Calculated properties

crystal  space group  case  functional  result
Bi2TiMoO8  C2  -  HSE  mean atomic volume 13.1 Å^3/atom
B2 IrAl  Pm-3m  -  phonons alone in r2SCAN, at 300 K  r2SCAN electron mean free path at room temperature 123.4 nm
ZrP2S6  P4_2/m  -  the Bethe-Salpeter equation (on r2SCAN's bands)  S_1 exciton binding energy (BSE) 0.314 eV; first bright exciton energy above S_1 0.000 meV; exciton singlet–triplet splitting 96.3 meV
CsI2F3  I4/mmm  -  r2SCAN+rVV10  I EFG V_zz 209.70 10²¹ V/m²; asymmetry parameter of the electric field gradient at the iodine site 0.00; ¹²⁷I NQR frequency ν_2 (±3/2 ↔ ±5/2) 1046.6 MHz
CuScS2  P2_1/m  temperature: 300  self-consistent phonons (a learned potential corrected by r2SCAN, on DFT's structure as the potential relaxed it when warm)  degree of anharmonicity σ at room temperature from SCPH with a machine-learned potential corrected to r2SCAN, neglecting zero-point vibrations 0.34
Mg3V2Al18  Fd-3m  -  r²SCAN  heat of formation -0.15 eV/atom
PtAu2Al6  Immm  -  r²SCAN  heat of formation -0.66 eV/atom
Tl2TiCl6  Fm-3m  -  the Bethe-Salpeter equation (on r2SCAN's bands)  S_1 exciton binding energy (BSE) 1.110 eV; first bright exciton energy above S_1 302 meV; total oscillator strength density of the lowest-lying bright exciton 1.28 per nm³; exciton singlet–triplet splitting 158.7 meV